rev-vdW-DF2 gives Rh(CH3NC(CH2)NCH3)(CO)2 adsorbed on Si-terminated MnP-type RhSi(011) (axes b < a < c) a Rh–N bond length in the adsorbate of 2.19 Å, a largest C-N bond length inside the adsorbate of 1.47 Å, a largest Rh-C bond length inside the adsorbate of 2.02 Å and a largest C-O bond length inside the adsorbate of 1.18 Å.